Calculated properties

crystal, symmetry, system, theory, remark, result
diamond-cubic Ge, Fd-3m, "Bi on Ge's site next to S on Ge's site, net spin 1 μB at charge 0 and 0 μB at charge -1", HISS, "it has rearranged away from the named sites; one charge is never the lowest (negative U); such barriers missed their lab check, and real ones can be far lower", classical electron capture barrier at charge 0 from the configuration coordinate diagram 0.04 eV
4H-carborundum, -, "Sc_{Si}-Oᵢ associate, 4H polytype, charge 0, spin 1/2, on the quasi-cubic site of Si, about Cs symmetry, nucleus: C with 3 Si at 1.82 to 1.84 Å and 1 Sc at 2.11 Å, 3.18 Å from the atom with the most spin", r2SCAN on HSE06 geometries, -, local spin population from Voronoi analysis 0.030 electrons
"hydroxylated α-cristobalite SiO₂(101) (single silanols, 4.9 OH/nm²)", -, "loss peak (mostly the O-H stretch of weakly hydrogen-bonded OH bonded to Si; the lower in wavenumber of 2 such) in the infrared difference spectrum (after less before, reacting groups only, field normal to the surface, 20 cm-1 line width) of the step O-HfCl3* + O → O-HfOCl2* + Cl (earlier: HfCl4 binds at O-H and loses Cl as HCl), cell area 1.6 nm²", r2SCAN+rVV10, not checked against measurements; the product may have lower forms, IR intensity loss per cell (equivalent single line of the same peak height) 9.7 km/mol
α-aluminum(III) oxide, -, "Si_{Al}-Hᵢ associate, net spin moment: 1 μB for charge -1, 0 μB for charge -2, metastable defect configuration for charge -1", HSE06, it has rearranged away from the named sites; such values missed their lab check, "E(q = -1, Req of q = -2) − E(q = -1, Req of q = -1) 2.14 eV; mean number of phonons emitted (Huang–Rhys factor) on relaxing in charge state -1 from the charge -2 geometry 35; ħΩ (charge -1, -1/-2 configuration coordinate) 57 meV; E(q = -2, Req of q = -1) − E(q = -2, Req of q = -2) 2.08 eV; mean number of phonons emitted (Huang–Rhys factor) on relaxing in charge state -2 from the charge -1 geometry 31; ħΩ (charge -2, -1/-2 configuration coordinate) 63 meV"
"bare θ-TaN(0001), ending in Ta", -, "Mo atom (in C6MoO6; bonded to 6 C, and to 2 Ta of the surface) of reacted Mo(CO)6 (split into C5MoO5 (on Ta) and CO (on Ta)), surface coverage 1.12 nm⁻²", r2SCAN on r2SCAN+rVV10 geometries, "the surface is metastable, as it has a lower form; other products may be lower", "Q_Bader of Mo (ground state) 1.25 e; net Bader charge of the core-ionized molybdenum atom, core-hole charge included 0.84 e; adsorbate Bader electron gain in the core-hole state (overstates charge transfer) 1.01"
amorphous SiO_x (x = 1.5) in a supercell of composition Si₄₄O₆₆, -, "reaction Si-O + H2 → Si-H + H-O of one molecule with one Si-O bond, via the lowest-energy TS located among the bonds studied", PBE0-D3(BJ) on r2SCAN+rVV10 geometries, "barely checked against measurements; the glass is a bond-switching model; probably about 0.2 eV too low, to judge by coupled cluster on molecules", activation energy relative to the molecule's lowest-energy state next to the bond 1.94 eV
hydroxylated bixbyite Y₂O₃(111) substrate with 3.1 × 10¹⁴ bridging OH groups/cm², -, "surface Y atom (bonded to 5 O, and to Cl of the adsorbate; 1.5 Å below the adsorbate-free surface's top heavy atom; one of 3 alike) beside reacted SiMe3Cl (split into C3H9Si (on O) and Cl (on Y)), surface coverage 0.52 nm⁻²", HSE06 ΔSCF on r2SCAN+rVV10 geometries, "its lab check passed, but had no case like this; other products may be lower; less sure for a transition metal in a compound", ΔBE(Y 3d5/2) vs. the substrate peak 0.49 eV
first intermediate on the Si–N cleavage pathway for OH⁻ attack on the SiN_x model cluster Si(NH₂)₃-NH₂ in water, -, "2 further explicit waters, etchant at 1 mol/L, associative path; at this point: adduct", B3LYP-D4/C-PCM, -, "Si-N bond distance (bond to the leaving group) 1.800 Å; internuclear separation R(Si–O) of the new bond 1.825 Å; ∠(new bond, bond to LG) 90 degrees"
the transition state for diffusion of C into the Si/Ti-terminated C54-TiSi2(131) surface, -, "axes a < b < c, 1.4 C atoms/nm², between its most stable site up to 2.15 Å deep and that 2.15 to 4.3 Å deep", rev-vdW-DF2, -, z(C) − z(top atoms of clean surface) -2.60 Å; closest carbon–silicon contact distance 1.90 Å; closest carbon–titanium contact distance 2.17 Å; Bader effective charge of C -1.75 e
gaseous Ru(Me-amd)2(CO)2, -, "name: dicarbonylbis(N,N'-dimethylacetamidinato)ruthenium", G0W0@ωB97X-D3(BJ)//ωB97X-D3(BJ), not checked against measurements, "electron binding energy of occupied level 13, numbered downward from the highest with degenerate levels taken together 14.6 eV; electron binding energy of occupied level 14, numbered downward from the highest with degenerate levels taken together 14.9 eV; electron binding energy of occupied level 15, numbered downward from the highest with degenerate levels taken together 14.9 eV; electron binding energy of occupied level 16, numbered downward from the highest with degenerate levels taken together 15.3 eV; electron binding energy of occupied level 17, numbered downward from the highest with degenerate levels taken together 15.3 eV; electron binding energy of occupied level 18, numbered downward from the highest with degenerate levels taken together 15.7 eV"
gas-phase reaction AlCl₃ + CH₃SH → Al(CH₃S)Cl₂ + HCl, -, -, collision-limit rate theory on ωB97M-V//ωB97X-D3(BJ), "this method missed its lab check on rates; no saddle was found, and the real rate may be far lower", decadic logarithm of an upper limit on the reaction rate constant in cm³ per molecule per second at 100 °C in the high-pressure limit -16.3; decadic logarithm of an upper limit on the reaction rate constant in cm³ per molecule per second at 200 °C in the high-pressure limit -14.9; decadic logarithm of an upper limit on the reaction rate constant in cm³ per molecule per second at 300 °C in the high-pressure limit -14.0; decadic logarithm of an upper limit on the reaction rate constant in cm³ per molecule per second at 400 °C in the high-pressure limit -13.4
bare HfO₂(-111) in the monoclinic phase, -, "reaction SiH(NMe2)3 → SiH(NMe2)2* + NMe2* (dissociative adsorption), 1.31 nm² surface cell", RPBE//r2SCAN+rVV10, not checked against measurements, "reactant adsorption energy (negative if bound) 0.75 eV; energy of reaction, from isolated reactants to product 0.55 eV; best-site reaction energy, separated reactants to product (best of the sites found) -0.06 eV"
"AlN in the flat-layer P6_3/mmc-type hexagonal structure (planarity imposed), with Sr on 12.5% and Si on 12.5% of cation sites", -, "fully relaxed, single Al₃₆Sr₆Si₆N₄₈ SQS", HSE06 on r2SCAN+rVV10 geometries, not checked against measurements, "valence band edge relative to the wurtzite VBM, with levels aligned at the anions 0.11 eV; CBO with respect to the wurtzite phase (anion-aligned, positive if higher than in wurtzite) 0.10 eV"
CuAu-ordered Ga₀.₅Al₀.₅As, -, "Co_{Ga} defect, alloy with ordered site occupancies", DD-RSH-CAM, -, "dNN(Co–As) at q = 0 2.47 Å; Δr(Co) from the lattice site, q = 0 0.01 Å; dNN(Co–As) at q = -1 2.47 Å; Δr(Co) from the lattice site, q = -1 0.01 Å"
gaseous V(OiPr), -, name: isopropoxovanadium, G0W0@ωB97X-D3(BJ)//ωB97X-D3(BJ), not checked against measurements, "electron binding energy of occupied level 13, numbered downward from the highest with degenerate levels taken together 22.4 eV; electron binding energy of occupied level 14, numbered downward from the highest with degenerate levels taken together 24.1 eV; electron binding energy of occupied level 15, numbered downward from the highest with degenerate levels taken together 29.5 eV"
amorphous Ga-Zn oxide (Ga:Zn = 1:1), -, "Ga atom (bonded to 4 O; 3.81 Å from the defect) at interstitial H (charge +1; as a hydroxyl; nearest metals Ga at 2.4 Å, Zn at 2.5 Å, Ga at 2.6 Å, Zn at 3.1 Å and Zn at 3.1 Å)", HSE06 on r2SCAN geometries, such values missed their lab check; a learned potential made the glass; includes a lasting rearrangement of the glass, C_Q (e²qQ/h) of ⁷¹Ga 17.9 MHz